N12 run on rhombohedral TiIn₂CaO₆ (R3), V_Ti× defect, relative to the pure elements, supercell of 40 atoms (remark: doubtful: it includes the strain energy of another functional's geometry) finished: formation energy E_f = 14.84 eV
PBEsol run on rock-salt zirconium nitride, Hᵢ× defect, supercell size: 32 atoms, chemical potential limit: N-rich finished: formation energy E_f = 1.34 eV
r2SCAN+SOC run on Ga5Al2P4Sb3 (Cm), neutral Al-on-Ga antisite (site 4 of 5), 42-atom cell, from the pure elements (remark: doubtful: it includes the strain energy of another functional's geometry) finished: formation energy E_f = -0.10 eV
rVV10 run on trigonal ordered W₀.₇₅Mo₀.₂₅S₁.₅Te₀.₅ (P3m1), V_Te× defect (next to 3 W), relative to the pure elements, supercell of 36 atoms finished: formation energy E_f = 1.19 eV
LDA run on triclinic ordered Hf₀.₅Zr₀.₅S₀.₇₅Se₁.₂₅ (P1), V_Zr× defect (next to 4 S and 2 Se), relative to the pure elements, supercell of 24 atoms (remark: doubtful: it includes the strain energy of another functional's geometry) finished: formation energy E_f = 6.94 eV
PBEsol+D3(BJ) run on trigonal In₄NP₃ (P3m1), V_P× defect (site 1 of 3), relative to the pure elements, supercell of 32 atoms (remark: doubtful: it includes the strain energy of another functional's geometry) finished: formation energy E_f = 2.26 eV
r2SCAN run on monoclinic In₂Na₂GeSe₆ (Cc), V_Se× defect (site 5 of 6), relative to the pure elements, supercell of 44 atoms finished: formation energy E_f = 2.34 eV
PBEsol run on cubic CoMnCrSi (F4̄3m), V_Cr× defect, relative to the pure elements, supercell of 32 atoms (remark: doubtful) finished: formation energy E_f = 1.06 eV
MACE-MPA-0 (machine-learned potential) run on rhombohedral Pb₃MgSe₂Te₂ (R3m), V_Pb× defect (site 2 of 3), relative to the pure elements, supercell of 32 atoms finished: formation energy E_f = 1.15 eV
MS-B86bl run on orthorhombic InBiZnS₄ (Imma), V_In× defect, relative to the pure elements, supercell of 28 atoms (remark: doubtful: it includes the strain energy of another functional's geometry) finished: formation energy E_f = 3.86 eV
SevenNet-l3i5 (machine-learned potential) run on tetragonal RuTiBa₂O₆ (P4/mmm), Ru_Ti× defect, relative to the pure elements, supercell of 40 atoms finished: formation energy E_f = 6.78 eV
PBEsol run on tetragonal FeYC (P4₂/mmc), V_C× defect, relative to the pure elements, supercell of 24 atoms finished: formation energy E_f = 1.69 eV
PET-OMat-S (machine-learned potential) run on hexagonal Y₈Te (P6̄2m), Xeᵢ× defect, supercell size: 27 atoms, chemical potential limit: Y-rich finished: formation energy E_f = 3.10 eV
PET-OMAD-S (machine-learned potential) run on triclinic RuMo₂Te₄ (P1), V_Ru× defect (site 2 of 2), relative to the pure elements, supercell of 28 atoms finished: formation energy E_f = 1.80 eV
SevenNet-0 (machine-learned potential) run on cubic GaPtSi (F4̄3m), Si_Ga× defect, relative to the pure elements, supercell of 48 atoms finished: formation energy E_f = 0.22 eV
WC run on monoclinic Nb₃Ti₄ (P2₁/m), Ti_Nb× defect (site 2 of 3), supercell size: 28 atoms, chemical potential limit: Nb-rich (remark: doubtful: it includes the strain energy of another functional's geometry) finished: formation energy E_f = 0.01 eV
r2SCAN run on tetragonal CuPt₆Hf (P4/mmm), Hᵢ× defect, relative to the pure elements, supercell of 32 atoms finished: formation energy E_f = 0.27 eV
r2SCAN+D3(BJ)-ATM+SOC run on ScHfMo4 (F-43m), neutral Sc vacancy, 24-atom cell, from the pure elements finished: formation energy E_f = 5.51 eV
r2SCAN+SOC run on orthorhombic V₂HfP (Cmcm), Bᵢ× defect, relative to the pure elements, supercell of 24 atoms (remark: doubtful: it includes the strain energy of another functional's geometry) finished: formation energy E_f = -0.23 eV
r2SCAN run on rhombohedral HfGe₄SiN₈ (R3m), V_N× defect (next to 1 Si), relative to the pure elements, supercell of 28 atoms (remark: doubtful) finished: formation energy E_f = 2.60 eV
r2SCAN run on cubic Co₄IrZr (F4̄3m), Co_Ir× defect, relative to the pure elements, supercell of 24 atoms finished: formation energy E_f = 0.97 eV
PET-OMAD-S (machine-learned potential) run on tetragonal In₁₂YCa₃ (P4/mmm), V_In× defect (site 2 of 5), relative to the pure elements, supercell of 32 atoms finished: formation energy E_f = 1.09 eV
PBEsol run on orthorhombic ordered La₂S₀.₅Se₂.₅ (Immm), V_Se× defect (site 1 of 2), relative to the pure elements, supercell of 30 atoms (remark: doubtful) finished: formation energy E_f = 3.48 eV
PBEsol run on MnP-type nickel monosilicide, V_Si× defect, supercell size: 32 atoms, chemical potential limit: Si-rich finished: formation energy E_f = 2.24 eV
HSE06 run on BaCa3Al8 (R3m), neutral Al vacancy (site 3 of 4), 48-atom cell, from the pure elements (remark: doubtful: it includes the strain energy of another functional's geometry) finished: formation energy E_f = 1.22 eV
PET-OMat-S (machine-learned potential) run on hexagonal Ni₆PtCo (P6̄m2), Pt_Ni× defect (site 1 of 2), relative to the pure elements, supercell of 24 atoms finished: formation energy E_f = 0.00 eV
r2SCAN run on tetragonal ordered Ba₀.₈Ca₀.₂F₂ (I4/m), V_F× defect (7-fold site), relative to the pure elements, supercell of 30 atoms finished: formation energy E_f = 6.73 eV
r2SCAN run on cubic Sn₂Ti₆O (Fm3̄m), V_Sn× defect, relative to the pure elements, supercell of 36 atoms finished: formation energy E_f = 2.91 eV
PBEsol run on rhombohedral Pt₉Mg₂Ca (R3̄m), V_Mg× defect, relative to the pure elements, supercell of 36 atoms (remark: doubtful: it relaxed to a cell whose proportions differ from the given one's by over 8%) finished: formation energy E_f = 2.71 eV
TM run on MoRh2Zn (P4/mmm), neutral Zn-on-Mo antisite, 32-atom cell, from the pure elements (remark: doubtful: it includes the strain energy of another functional's geometry) finished: formation energy E_f = 0.24 eV
PET-OMat-S (machine-learned potential) run on tetragonal Sn₃GaPt₄Ca₂ (P4̄m2), V_Ca× defect, relative to the pure elements, supercell of 30 atoms finished: formation energy E_f = 2.85 eV
LDA run on hexagonal Mo₂ZrN₃ (P6₃/mcm), V_Mo× defect, relative to the pure elements, supercell of 36 atoms (remark: doubtful: it includes the strain energy of another functional's geometry) finished: formation energy E_f = 1.81 eV